Computed values

1. tetragonal PbSnSeTe (No. 123), +1.5% uniaxial strain parallel to [001]: rev-vdW-DF2 strain energy E<sub>s</sub> 2.369 meV atom⁻¹, uniaxial stress σ (positive in tension) 1.522 GPa
2. rhombohedral CdCs<sub>2</sub>Se<sub>2</sub>O<sub>6</sub> (No. 166), (10-10) in-plane biaxial strain of +0.75%: PET-OMat-S (machine-learned potential) strain energy E<sub>s</sub> 0.348 meV atom⁻¹, average in-plane stress (tensile positive) 0.377 GPa